Computed values

Crystal	Space group	Case	Functional	Calculated bandgap energy [eV]
In4CuAg(100) surface	No. 97	13.5 Å film	PBE	0.00